According to r2SCAN and r2SCAN+rVV10, lithium tartrate (C4H4Li2O6) (C2221) has a static dielectric constant of 3.8.
At the r2SCAN meta-GGA level, Zn3WN4 (Pmn21) shows a static dielectric constant of 12.3.
At the r2SCAN and r2SCAN+rVV10 level, AlGaSeS (P3m1) shows a static dielectric constant of 8.0.
According to r2SCAN and r2SCAN+rVV10, KAlH4P4O14 (P-1) has a static dielectric constant of 5.3.
At the r2SCAN+U and HSE06 level, K2VO(P2O7) (P4bm) shows a static dielectric constant of 6.1.
According to r2SCAN meta-GGA, dihydroxyaluminum sodium carbonate (NaAl(CO3)(OH)2) (Imma) has a static dielectric constant of 5.5.
According to r2SCAN and r2SCAN+rVV10, Al2SrBa2P4 (C2/m) has a static dielectric constant of 16.0.
According to r2SCAN and r2SCAN+rVV10, Sn2Se3S (Pm) has a static dielectric constant of 15.7.